DFT results

SevenNet-l3i5+D3(BJ) (machine-learned potential) gives a neutral O vacancy in BiAsO4 (I41/a) (24-atom cell, from the pure elements) an E_f of 1.95 eV.
revPBE+D3(BJ) predicts that a neutral missing P atom (v_P) in tetragonal ordered AlP₀.₅Sb₀.₅ (P4̄m2) (32 atoms per supercell, pure elements as reference) (remark: doubtful: it includes the strain energy of another functional's geometry) has an E_f of 4.18 eV.
r²SCAN+D3(BJ) predicts that a neutral Sn-on-Te antisite defect (Sn_Te) (next to 2 Hf and 1 Sn) in monoclinic HfSe₂SnTe₂ (Pm) (24 atoms per supercell, pure elements as reference) has an E_f of 0.68 eV.
DFT (PBE) gives a neutral Au interstitial (Auᵢ) in hexagonal Au₂Sr (P6/mmm) (Sr-rich environment, 36 atoms per supercell) an E_f of 1.70 eV.
DFT (LDA) gives a neutral Cd-on-Sn antisite defect (Cd_Sn) (site 2 of 2) in monoclinic Cd₂O₈Sn₃ (C2/m) (26 atoms per supercell, pure elements as reference) (remark: doubtful: it includes the strain energy of another functional's geometry) an E_f of 4.87 eV.
PBE+D3(BJ) predicts that a neutral Bi vacancy (site 3 of 3) in nevskite (BiSe) (P-3m1) (36-atom cell, Bi-rich) has an E_f of 2.33 eV.
DFT (PBE) gives a neutral missing B atom (v_B) in a sheet of boron nitride (BN) (biaxially strained in plane by +1.6%, supercell of 32 atoms, nitrogen-rich) (remark: doubtful: it includes the strain energy of another functional's geometry) an E_f of 7.34 eV.
rSCAN gives neutral F in an interstitial position (Fᵢ) in rhombohedral gallium(III) phosphide (GaP) (R3̄m) (P-rich environment, 28 atoms per supercell) (remark: doubtful: it includes the strain energy of another functional's geometry) an E_f of -1.94 eV.
revPBE gives a neutral missing W atom (v_W) in orthorhombic MoSi₆W₂ (C222) (36 atoms per supercell, pure elements as reference) (remark: doubtful: it includes the strain energy of another functional's geometry) an E_f of 2.14 eV.
DFT (PBE) predicts that a neutral Sb-on-In antisite defect (Sb_In) in orthorhombic Ga₄In₂P₃Sb₃ (Pmm2) (24 atoms per supercell, pure elements as reference) (remark: doubtful: it includes the strain energy of another functional's geometry) has an E_f of 1.63 eV.
DFT (LDA) gives a neutral Pb-on-Te antisite defect (Pb_Te) in rhombohedral CdPbTe₂ (R3̄m) (28 atoms per supercell, pure elements as reference) (remark: doubtful: it includes the strain energy of another functional's geometry) an E_f of 1.37 eV.
PBE+D3(BJ) predicts that a neutral H interstitial in TiS2 (P-3m1) (27-atom cell, S-rich) has an E_f of 0.25 eV.
DFT (PBEsol) gives a neutral As-on-Ga antisite defect (As_Ga) (next to 4 As) in trigonal AlAs₂Ga₂P (P3m1) (24 atoms per supercell, pure elements as reference) an E_f of 2.02 eV.
DFT (PBE) predicts that a neutral O vacancy in alpha-quartz SiO2 (P3221) (27-atom cell, O-rich) has an E_f of 5.29 eV.
SevenNet-0 (machine-learned potential) gives a neutral Pt vacancy in Sr2PtAgAs2 (P-6m2) (24-atom cell, from the pure elements) an E_f of 1.07 eV.
MACE-MPA-0 (machine-learned potential) gives a neutral missing Si atom (v_Si) (site 8 of 8) in monoclinic GeSi₂ (Cm) (Ge-rich environment, 36 atoms per supercell) an E_f of 2.44 eV.
DFT (PBE) predicts that a neutral missing O atom (Va_O) in tetragonal trisodium vanadate (Na₃VO₄) (I4̄2m) (32 atoms per supercell, pure elements as reference) (remark: doubtful: it includes the strain energy of another functional's geometry) has an E_f of 5.23 eV.
rev-vdW-DF2 gives a neutral In-on-Zn antisite defect (In_Zn) in rhombohedral InO₄ScZn (R3m) (49 atoms per supercell, pure elements as reference) (remark: doubtful: it includes the strain energy of another functional's geometry) an E_f of 0.89 eV.
MACE-MPA-0 (machine-learned potential) predicts that a neutral missing Cd atom (v_Cd) (site 3 of 5) in monoclinic Cd₅HgS₆ (Pm) (24 atoms per supercell, pure elements as reference) has an E_f of 3.08 eV.
r²SCAN+D3(BJ) predicts that a neutral Ga-on-Al antisite (site 3 of 4) in GaAl4As4Sb (R3m) (40-atom cell, from the pure elements) has an E_f of 0.34 eV.
DFT (PBEsol) gives a neutral missing Cs atom (v_Cs) in rhombohedral CsLaS₂ (R3̄m) (biaxially strained by +2% in the (0001) plane (ordered-cell indices), supercell of 28 atoms, chemical potentials of the pure elements) an E_f of 3.51 eV.
DFT (PBE) gives a neutral N interstitial in tetragonal WSi2 (I4/mmm) (27-atom cell, Si-rich) an E_f of 2.92 eV.
DFT (LDA) predicts that a neutral C vacancy (site 3 of 3) in Ta3Ti2C5 (C2/m) (30-atom cell, from the pure elements) (remark: doubtful: it includes the strain energy of another functional's geometry) has an E_f of 0.69 eV.
PET-MAD-S 1.6 (machine-learned potential) gives a neutral missing Ti atom (v_Ti) in CsCl-type FeTi (Ti-rich environment, 32 atoms per supercell) an E_f of 4.15 eV.
DFT (PBE) gives a neutral missing Te atom (v_Te) in trigonal NbS₃TeW (P3m1) (biaxially strained by +0.8% in the (0001) plane (ordered-cell indices), supercell of 24 atoms, chemical potentials of the pure elements) (remark: doubtful: it includes the strain energy of another functional's geometry) an E_f of 1.66 eV.
DFT (PBE) gives a neutral La interstitial (Laᵢ) in cubic BaLaMg₄ (F4̄3m) (24 atoms per supercell, pure elements as reference) (remark: doubtful: it includes the strain energy of another functional's geometry) an E_f of 2.22 eV.
SevenNet-l3i5 (machine-learned potential) predicts that a neutral Al vacancy in InAlO3 (R3c) (40-atom cell, from the pure elements) has an E_f of 11.13 eV.
DFT (PBE) predicts that a neutral Si-on-Zr antisite defect (Si_Zr) in reidite (zirconium orthosilicate) (24 atoms per supercell, pure elements as reference) has an E_f of 6.18 eV.
PBE+D3(BJ) gives a neutral missing Se atom (v_Se) (site 3 of 3) in trigonal ordered MoSe₁.₅Te₀.₅ (P3m1) (24 atoms per supercell, pure elements as reference) an E_f of 3.37 eV.
PBE+D3(BJ) predicts that neutral F in an interstitial position (Fᵢ) in CdI2-type nickel dioxide (Ni-rich environment, 27 atoms per supercell) has an E_f of 1.84 eV.
PET-OMat-S (machine-learned potential) predicts that a neutral Ni-on-Pt antisite defect (Ni_Pt) in tetragonal FeNi₆Pt (P4/mmm) (32 atoms per supercell, pure elements as reference) has an E_f of 0.35 eV.
DFT (r2SCAN) gives a neutral missing Si atom (v_Si) (site 1 of 2) in trigonal Ge₂Si (P3m1) (Ge-rich environment, 24 atoms per supercell) (remark: doubtful: it includes the strain energy of another functional's geometry) an E_f of 2.82 eV.